Within r2SCAN, Y3ScAl8 (P3m1) is found to have an interband imaginary permittivity ε″ at 3 eV of 19 and an interband imaginary permittivity ε″ at 5 eV of 7.9.
Mg2In2Bi (P-1) was studied in r2SCAN+rVV10, where its elastic constant C44 equals 14.0 GPa, its elastic constant C55 equals 10.3 GPa, its elastic constant C66 equals 15.6 GPa, its elastic constant C14 equals -1.3 GPa, its elastic constant C15 equals 0.7 GPa and its elastic constant C16 equals 0.6 GPa.
C9H7I2Mo (P-1) was studied in r2SCAN with spin–orbit coupling, where its spin-orbit-induced spin splitting in the valence band equals 0.00 meV, its spin-splitting coefficient αVB equals 0.00 eV Å, its spin-splitting energy ΔE (CB) equals 0.00 meV and its CB spin-splitting coefficient α equals 0.00 eV Å.
HfOsIrGa (F-43m) was studied in r2SCAN with spin–orbit coupling, where its r²SCAN bandgap including SOC equals 0.00 eV.
Within r2SCAN+rVV10, aluminum monotelluride (AlTe) (R-3m) is found to have a formation energy per atom of -0.44 eV atom⁻¹.
193Ir Mössbauer spectroscopy of La6NiIr2 (P21/c) was studied in r2SCAN, where its δ(Ir) relative to metallic Ir equals 3.08 mm/s.
VIr3 (Pm-3m) was studied in r2SCAN, where its interband imaginary permittivity ε″ at 3 eV equals 32 and its interband imaginary permittivity ε″ at 5 eV equals 10.
Sc5Mg4Au (P4/mmm) was studied in r2SCAN, where its occupation n_3d per Sc atom equals 2.0, its occupied Sc 3d band center relative to the Fermi level equals -1.08 eV, its occupation n_5d per Au atom equals 9.6 and its occupied Au 5d band center relative to the Fermi level equals -5.20 eV.